Calculations on ScAgBa2O4 (No. 123) with HSE06, on the structure from r²SCAN yield an ion-clamped dielectric constant from the HSE06 hybrid functional of 4.12.
Calculations on LiNbO3-type SnZnO3 (No. 161) with HSE06, on the structure from r²SCANh yield an ion-clamped dielectric constant from the HSE06 hybrid functional of 4.03.
With HSE06, on the structure from r²SCAN+rVV10, we obtain for orthorhombic GeSe an ion-clamped dielectric constant from the HSE06 hybrid functional of 12.25.
Calculations on SiS (No. 62) with HSE06, on the structure from r²SCAN+D4 yield an ion-clamped dielectric constant from the HSE06 hybrid functional of 12.72.
With HSE06, on the structure from r²SCAN+rVV10, we obtain for AgBSe2 (No. 122) an ion-clamped dielectric constant from the HSE06 hybrid functional of 7.51.
Calculations on GaCa3N3 (No. 14) with HSE06, on the structure from r²SCAN yield an ion-clamped dielectric constant from the HSE06 hybrid functional of 5.40.
With HSE06, on the structure from r²SCANh, we obtain for GaZnLuO4 (No. 160) an ion-clamped dielectric constant from the HSE06 hybrid functional of 3.65.
Calculations on ordered InAs0.25P0.75 (No. 38) with HSE06, on the structure from B3LYP yield an ion-clamped dielectric constant from the HSE06 hybrid functional of 10.25.
With HSE06, on the structure from r²SCAN+D4, we obtain for Hg3P8 (No. 164) an ion-clamped dielectric constant from the HSE06 hybrid functional of 8.29.
With HSE06, on the structure from r²SCAN, we obtain for beta-Mo2HfO8 (No. 15) an ion-clamped dielectric constant from the HSE06 hybrid functional of 4.19.
Calculations on VGdO4 (No. 141) with HSE06, on the structure from r²SCAN yield an ion-clamped dielectric constant from the HSE06 hybrid functional of 3.83.
With HSE06, on the structure from r²SCAN, we obtain for CaBa2O3 (No. 164) an ion-clamped dielectric constant from the HSE06 hybrid functional of 3.65.
Calculations on chalcopyrite MgSnAs2 (I-42d) with HSE06, on the structure from r²SCANh yield an ion-clamped dielectric constant from the HSE06 hybrid functional of 9.22.
With HSE06, on the structure from r²SCAN+rVV10, we obtain for α-AgSbS2 (No. 15) an ion-clamped dielectric constant from the HSE06 hybrid functional of 8.38.
Calculations on CdSiAsP (No. 24) with HSE06, on the structure from r²SCAN+rVV10 yield an ion-clamped dielectric constant from the HSE06 hybrid functional of 9.71.
With HSE06, on the structure from r²SCAN, we obtain for Ag2GeO3 (No. 19) an ion-clamped dielectric constant from the HSE06 hybrid functional of 4.32.